Calculated properties

We ran r²SCAN shifted to the HSE06 gap on PN2H [#13] and found that its n(589 nm, E ⊥ ab) is 1.88, its refractive index n_b at 589 nm is 1.90 and its index of refraction for a-polarized light (589 nm) is 1.93.
We ran r²SCAN shifted to the HSE06 gap with spin–orbit coupling on Pb2SICl [#156] and found that its n_⊥c (λ = 589 nm) is 2.98 and its refractive index n in the crystallographic c direction at λ = 589 nm is 3.04.
When PbTlTeI [#160] is calculated with r²SCAN shifted to the HSE06 gap with spin–orbit coupling, the n_⊥c (λ = 589 nm) is 4.23 and the refractive index n in the crystallographic c direction at λ = 589 nm is 4.18.
We ran r²SCAN shifted to the HSE06 gap on orthorhombic YP5O14 and found that its index of refraction for a-polarized light (589 nm) is 1.61, its refractive index n_b at 589 nm is 1.61 and its refractive index n in the crystallographic c direction at λ = 589 nm is 1.63.
We ran r²SCAN+rVV10 shifted to the HSE06 gap on Ho2PmK3Se6 [#12] and found that its n(589 nm, E ⊥ ab) is 2.31, its refractive index n_b at 589 nm is 2.49 and its index of refraction for a-polarized light (589 nm) is 2.49.
We ran r²SCAN shifted to the HSE06 gap on SrRh2P4O14 [#2] and found that its n(589 nm) at 52° from the b axis is 1.82, its refractive index n in the crystallographic c direction at λ = 589 nm is 1.87 and its refractive index at 589 nm for light polarized at 35° to a is 1.90.
We ran r²SCAN+U shifted to the HSE06 gap on CoAcCsO4 [#11] and found that its refractive index n_b at 589 nm is 1.92, its refractive index n for 589 nm light polarised almost normal to the a–b plane is 1.93 and its refractive index at 589 nm for light polarized at 5° to a is 2.05.
When In2CaP2 [#166] is calculated with r²SCAN+rVV10 shifted to the HSE06 gap, the n_⊥c (λ = 589 nm) is 3.59 and the refractive index n in the crystallographic c direction at λ = 589 nm is 3.94.
When CdTe [#59] is calculated with r²SCAN+rVV10 shifted to the HSE06 gap, the index of refraction for a-polarized light (589 nm) is 3.22, the refractive index n_b at 589 nm is 3.35 and the refractive index n in the crystallographic c direction at λ = 589 nm is 3.26. As measured, CdTe (F-43m) has a refractive index of 2.84 (single crystal, infrared) and a refractive index of 2.74 (single crystal, average index).
When Er2PmNa3S6 [#12] is calculated with r²SCAN shifted to the HSE06 gap, the n(589 nm, E ⊥ ab) is 2.23, the index of refraction for a-polarized light (589 nm) is 2.37 and the refractive index n_b at 589 nm is 2.37.
We ran r²SCAN+rVV10 shifted to the HSE06 gap on C8H6AgN3O2 [#14] and found that its refractive index n_b at 589 nm is 1.77, its n(589 nm, E ⊥ ab) is 1.82 and its index of refraction for a-polarized light (589 nm) is 2.03.
We ran r²SCAN+rVV10 shifted to the HSE06 gap on C32H30CoN2O10 [#2] and found that its n(589 nm) at 34° from the b axis is 1.60, its refractive index at 589 nm for light polarized at 24° to a is 1.67 and its n(589 nm) at 20° from c is 1.76.